First-principles data

Zr6GaN [#148], constrained to the Ti6GaN lattice; HSE06 hybrid DFT; mean density of states in a window of roughly ±0.2 eV centred on E_F: 0.567 states/eV per atom
FePd3Pt5 [Imm2], spins alternating (001) planes; r2SCAN meta-GGA (remark: doubtful); ΔE relative to the FM-initialized calculation: 77.51 meV per Fe atom
Co5Pb [Cmmm]; MS2; mean density of states in a window of roughly ±0.2 eV centred on E_F: 0.708 states/eV per atom; spin polarization near the Fermi level: -41.77 %; maximum local spin moment: 1.657 μB
SnGe3Se4 [#166]; DFT (PBEsol); ΔE_f: -0.29 eV per atom
In2Al4As3Bi3 [#156]; PET-OMAD-S+D3(BJ) (machine-learned potential); modulus of rigidity (Hill average): 21.44 GPa; E_Hill: 56.57 GPa; elastic tensor component C11: 80.50 GPa; elastic tensor component C12: 37.45 GPa; elastic tensor component C13: 33.29 GPa; elastic tensor component C33: 101.6 GPa
TiCuNiGa [#216]; LDA (VWN); mean density of states in a window of roughly ±0.2 eV centred on E_F: 0.472 states/eV per atom; mean carrier speed at the Fermi energy: 3.218 10⁵ m/s
ZrIr2Au [P4/mmm], +2% uniaxial strain along [001]; revTPSS; mean density of states in a window of roughly ±0.2 eV centred on E_F: 0.783 states/eV per atom; mean carrier speed at the Fermi energy: 3.263 10⁵ m/s
Mn2Pd3Al [#99], moments aligned ferromagnetically; WC; mean density of states in a window of roughly ±0.4 eV centred on E_F: 0.572 states/eV per atom; spin polarization near the Fermi level: -10.74 %; maximum local spin moment: 3.702 μB
Pd3Sb2Sn3 [#166]; HSE06 hybrid DFT; volume: 21.6 Å³/atom
Hf2Sn2S5Se3 [#156]; PET-OMat-S+D3(BJ) (machine-learned potential); bulk modulus B_0: 40 GPa
AgCu4NiAl2 [#6]; DFT-LDA; mean density of states in a window of roughly ±0.2 eV centred on E_F: 0.352 states/eV per atom
SnSTe [#216]; revTPSS; mean density of states in a window of roughly ±0.4 eV centred on E_F: 0.329 states/eV per atom